Compound  System  Theory  Remark  Energy of the oxygen vacancy filling reaction with half a molecule of N2 (defect charge 0 unfilled and -1 filled, Fermi level at the conduction band minimum, negative if favoured) [eV]  Energy of the oxygen vacancy filling reaction with half a molecule of N2 (defect charge +2 unfilled and -1 filled, Fermi level at the conduction band minimum, negative if favoured) [eV]
N_O defect in amorphous InGaZnO4  at an O site originally bonded to Zn at 1.97 Å, Ga at 2.01 Å, In at 2.11 Å, In at 2.54 Å  r2SCAN meta-GGA  a learned potential made the glass; not checked against measurements, and a related check on crystals missed; one site in one model  0.70  0.72